Simulation summary

Q: What does r2SCAN+rVV10 give for ZrZnBa2Se5 (Cmc21)?
A: The mean Bader basin volume V_Bader of Ba is 26.4 Å3, the mean Bader basin volume V_Bader of Zn is 14.7 Å3, the mean Bader basin volume V_Bader of Zr is 13.9 Å3 and the mean Bader basin volume V_Bader of Se is 33.7 Å3.

Task: estimate the DFT-r2SCAN result for Ca2Sc4Bi3O2 (I4/mmm).
Answer: mean Bader basin volume V_Bader of Ca 14.5 Å3, mean Bader basin volume V_Bader of Sc 12.2 Å3, mean Bader basin volume V_Bader of Bi 45.5 Å3 and mean Bader basin volume V_Bader of O 15.1 Å3

Q: What does r2SCAN+rVV10 give for K2NiF4-type rubidium tetrachlorocadmate?
A: The mean Bader basin volume V_Bader of Rb is 29.1 Å3, the mean Bader basin volume V_Bader of Cd is 15.0 Å3 and the mean Bader basin volume V_Bader of Cl is 33.5 Å3.

Task: estimate the r2SCAN+rVV10 result for La3Se2S (I4/mmm).
Answer: mean Bader basin volume V_Bader of La 23.2 Å3, mean Bader basin volume V_Bader of Se 32.0 Å3 and mean Bader basin volume V_Bader of S 29.3 Å3

Task: estimate the r2SCAN+rVV10 result for Bi2Hg (I4/mmm).
Answer: mean Bader basin volume V_Bader of Hg 30.2 Å3 and mean Bader basin volume V_Bader of Bi 31.5 Å3

Task: estimate the r2SCAN+rVV10 result for K3AgPu2S6 (C2/m).
Answer: mean Bader basin volume V_Bader of K 20.6 Å3, mean Bader basin volume V_Bader of Ag 20.5 Å3, mean Bader basin volume V_Bader of Pu 18.8 Å3 and mean Bader basin volume V_Bader of S 30.6 Å3

Q: What does DFT-r2SCAN give for Y4Ni2Ge4Bi (C2/m)?
A: The mean Bader basin volume V_Bader of Y is 16.2 Å3, the mean Bader basin volume V_Bader of Ni is 15.6 Å3, the mean Bader basin volume V_Bader of Ge is 23.9 Å3 and the mean Bader basin volume V_Bader of Bi is 33.3 Å3.

Q: What does r2SCAN+U give for In2Cu2O5 (P2/c)?
A: The mean Bader basin volume V_Bader of Cu is 10.6 Å3, the mean Bader basin volume V_Bader of In is 11.8 Å3 and the mean Bader basin volume V_Bader of O is 12.5 Å3.